Simulation summary

one Cs atom on suspended single-layer 1H-MoS2 with two adjacent S2 double vacancies, each an empty column / r2SCAN+rVV10 (remark: this method missed its lab check) / binding energy (at its deepest site, against the free atom, positive if bound): 3.56 eV / energy relative to the free atom (at the transition state for passing through): 2.21 eV / energy relative to bulk Cs (at its deepest site): -2.79 eV / energy relative to bulk Cs (at the transition state for passing through): 2.99 eV / energy relative to an adatom on the pristine sheet (at its deepest site): -1.39 eV / energy relative to an adatom on the pristine sheet (at the transition state for passing through): 4.39 eV